Calculated properties

r2SCAN+rVV10 gives the etch step (*NH)(*O)SiF2 + HF(g) + HF(g) → (*NH)SiF3 + *OH + HF(g) (HF breaking the Si-O back bond, with a second HF as the proton's relay; once the site has reacted with 1 HF) on amorphous Si<sub>2</sub>N<sub>2</sub>O with 1.7 × 10¹⁴ NH<sub>2</sub>/cm², 3.4 × 10¹⁴ OH/cm² and 3.4 × 10¹⁴ NH/cm² (at the Si initially bonded to F at 1.58 and 1.60 Å, O at 1.62 Å and N at 1.68 Å, breaking its 1.62 Å bond, 1.18 nm² cell) (remark: its edge-sharing tetrahedra may be unusually reactive; one patch of a glass that a learned potential made; one site of one small amorphous model; the surface is metastable, as it has a lower form) a calculated E<sub>g</sub> (thin slab with surface states, after the step, any gaseous product desorbed) of 4.47 eV.

HSE06-D3(BJ)//r2SCAN+rVV10 gives the etch step (*N)SiF3 + H(g) → *N• + SiHF3(g) (H• breaking the last Si-N back bond, from the Si side; once the site has reacted with 2 HF) on β-Si<sub>3</sub>N<sub>4</sub>(0001) with F and NH coverages of 6.0 and 6.0 nm⁻² (cell area 1.50 nm²) (remark: one edge is a state of the slab's back) a calculated initial thin-slab band gap including surface states of 4.99 eV, an E<sub>HOMO</sub> (slab, before reaction, vs. vacuum) of -7.04 eV, an energy of the lowest unoccupied state of the initial slab, referenced to vacuum of -2.06 eV, a calculated energy gap E<sub>g</sub> of the thin slab with its surface states at the transition state of 1.71 eV, a calculated E<sub>g</sub> (thin slab with surface states, after the step, any gaseous product desorbed) of 2.08 eV and a highest occupied orbital energy ε<sub>HOMO</sub> of the slab relative to E<sub>vac</sub> (post-step, any volatile product removed) of -6.84 eV.

HSE06-D3(BJ)//r2SCAN+rVV10 predicts that the reaction In-O-H* + InMe3 → In-O-InMe2* + CH4 (next cycle's ligand exchange; following O-H* + InMe3 → O-InMe2* + CH4 and then O-InMe2* + H2O → O-InMe(OH)* + CH4 and then O-InMe(OH)* + H2O → O-In(OH)2* + CH4; the grafted In is bonded to one O and one OH of the surface) on SiO<sub>2</sub>(101) (α-cristobalite, 4.9 single silanols/nm²) (cell area 1.63 nm²) (remark: other bonds change too; the reference surface relaxed to a lower form; the starting fragment isn't quite the equation's) has a calculated post-reaction bandgap of the thin slab with surface states included and any volatile product desorbed of 4.79 eV, a position of the slab's highest filled level on the vacuum scale following the reaction and release of any volatile product of -7.08 eV and a post-reaction slab LUMO (vs. vacuum, any volatile product removed) of -2.29 eV.

HSE06-D3(BJ)//r2SCAN+rVV10 gives the reaction Si2H6(g) → SiH3* + SiH3* (dissociative adsorption) at the two atoms of one dimer (bare As and bare As) on clean c(4×4)β-reconstructed AlAs(001) surface (block-centre dimer, cell 1.28 nm²) (remark: its k-points omit Γ, so the gap may be too wide; other bonds change too) a calculated gap between the highest occupied and lowest unoccupied levels of the thin slab bearing the adsorbed products (surface states included) of 1.17 eV.

HSE06-D3(BJ)//r2SCAN+rVV10 gives the etch step (*Si)(*SiF)2SiF + Cl2(g) → (*Si)(*SiF)SiClF + *SiClF (Cl2 breaking the Si-Si chain bond) on Si(110):F (1 F per top Si) (cell area 1.25 nm²) (remark: its k-points omit Γ, so the gap may be too wide) a calculated initial thin-slab band gap including surface states of 2.43 eV, an E<sub>HOMO</sub> (slab, before reaction, vs. vacuum) of -7.38 eV, an energy of the lowest unoccupied state of the initial slab, referenced to vacuum of -4.95 eV, a calculated E<sub>g</sub> (thin slab with surface states, after the step, any gaseous product desorbed) of 2.43 eV, a highest occupied orbital energy ε<sub>HOMO</sub> of the slab relative to E<sub>vac</sub> (post-step, any volatile product removed) of -7.31 eV and an E<sub>LUMO</sub> of the reacted slab (E<sub>vac</sub> = 0, any gas product removed) of -4.87 eV.

HSE06-D3(BJ)//r2SCAN+rVV10 predicts that the etch step (*Ge)2(*GeH)Si(OH) + H2O(g) + H2O(g) → (*Ge)(*GeH)Si(OH)2 + *GeH + H2O(g) (H2O breaking the Si-Ge back bond, with a second H2O as the proton's relay) on (100)-oriented Si<sub>0.5</sub>Ge<sub>0.5</sub> with every surface dimer passivated as Si–OH and Ge–H, on alternate sides of the dimer row (1.22 nm² slab cell, reaction at the Si with starting bonds of 1.66 Å to O and 2.39, 2.39 and 2.46 Å to Ge, of which the 2.39 Å one is cleaved) (remark: its k-points omit Γ, so the gap may be too wide; one random arrangement of the alloy) has a calculated initial thin-slab band gap including surface states of 1.89 eV, an E<sub>HOMO</sub> (slab, before reaction, vs. vacuum) of -4.99 eV, an energy of the lowest unoccupied state of the initial slab, referenced to vacuum of -3.10 eV, a calculated energy gap E<sub>g</sub> of the thin slab with its surface states at the transition state of 1.72 eV, a calculated E<sub>g</sub> (thin slab with surface states, after the step, any gaseous product desorbed) of 2.03 eV and a highest occupied orbital energy ε<sub>HOMO</sub> of the slab relative to E<sub>vac</sub> (post-step, any volatile product removed) of -4.91 eV.

HSE06-D3(BJ)//r2SCAN+rVV10 gives the etch step *Ga + *NH + HF(g) + NH3(g) → *Ga-F + *NH-H + NH3(g) (HF splitting its H-F bond over Ga and NH, with NH3 as the proton's relay) on GaN(10-10) with each topmost Ga capped by one NH<sub>2</sub> and each topmost N by one H (cell area 0.99 nm²) a calculated initial thin-slab band gap including surface states of 3.57 eV, an E<sub>HOMO</sub> (slab, before reaction, vs. vacuum) of -5.73 eV and an energy of the lowest unoccupied state of the initial slab, referenced to vacuum of -2.15 eV.

HSE06-D3(BJ)//r2SCAN+rVV10 gives the etch step CH2F2(g) → CH2F (on 1 O) + F (on 2 In) (CH2F2 breaking its C-F bond) on clean (111) face of In<sub>2</sub>O<sub>3</sub> in the bixbyite structure (cell area 1.78 nm²) a calculated initial thin-slab band gap including surface states of 2.35 eV, an E<sub>HOMO</sub> (slab, before reaction, vs. vacuum) of -7.22 eV, an energy of the lowest unoccupied state of the initial slab, referenced to vacuum of -4.87 eV, a calculated energy gap E<sub>g</sub> of the thin slab with its surface states at the transition state of 2.37 eV and a calculated gap between the highest occupied and lowest unoccupied levels of the thin slab with adsorbed products, including surface states of 2.38 eV.

HSE06-D3(BJ)//r2SCAN+rVV10 gives the etch step (*Ge)Ge(OH)3 + H2O(g) → *GeH + Ge(OH)4(g) (H2O breaking the last Ge-Ge back bond) on Ge(111):H (1 H per top Ge) (cell area 1.25 nm²) (remark: its k-points omit Γ, so the gap may be too wide) a calculated initial thin-slab band gap including surface states of 1.82 eV, an E<sub>HOMO</sub> (slab, before reaction, vs. vacuum) of -5.00 eV, an energy of the lowest unoccupied state of the initial slab, referenced to vacuum of -3.18 eV, a calculated energy gap E<sub>g</sub> of the thin slab with its surface states at the transition state of 1.79 eV, a calculated E<sub>g</sub> (thin slab with surface states, after the step, any gaseous product desorbed) of 1.82 eV and a highest occupied orbital energy ε<sub>HOMO</sub> of the slab relative to E<sub>vac</sub> (post-step, any volatile product removed) of -4.87 eV.